4H-SiC (P6$_3$mc), beryllium-hydrogen pair (Be$_{\mathrm{Si}}$–H$_{\mathrm{i}}$), 4H polytype, charge 0, spin 1/2, on the quasi-cubic site of Si, about C1 symmetry, nucleus: C with 1 Be at 1.78 Å and 3 Si at 1.85 to 1.87 Å, 3.14 Å from the atom with the most spin / r2SCAN on HSE06 geometries (remark: in a test radical the isotropic part was over 25% off the all-electron value) / isotropic ¹³C hyperfine coupling constant: 15.6 MHz / ¹³C anisotropic hyperfine parameter b (A∥ = a + 2b): 10.4 MHz